| formula | space group | system | theory | remark | result |
|---|---|---|---|---|---|
| V₃Co₂Ir | C2/m | - | DFT-LDA | - | electronic DOS in a window of about ±0.2 eV centered on the Fermi energy 1.152 states/eV per atom |
| Li₂CdSnS₃Se | Cm | - | r²SCAN+D3(BJ) | doubtful: it includes the strain energy of another functional's geometry | E_form -1.0 eV atom⁻¹ |
| RbKAuSb | Ama2 | - | DFT (PBEsol) | doubtful | average ε∞ 7.706; polarization-averaged long-wavelength refractive index 2.776 |
| Ga₂B₂As₂PSb | P2 | - | DFT (PBEsol) | - | lowest optical phonon frequency at Γ (imaginary shown as negative) 88.11 cm⁻¹ |
| MgOsO₄ | P2/c | - | HSE06 hybrid DFT | - | E_form -1.4 eV atom⁻¹ |
| NaAgLiSb | P63mc | -0.5% biaxial strain in the (0001) plane | HSE06 hybrid DFT | - | volume per atom 22 Å^3/atom |
| NbVW2 | P4/mmm | - | HSE12 | - | volume per atom 15 Å^3/atom |
| Hf₂ZrSnSe₈ | C2/m | - | DFT-LDA | - | electronic DOS in a window of about ±0.4 eV centered on the Fermi energy 0.232 states/eV per atom |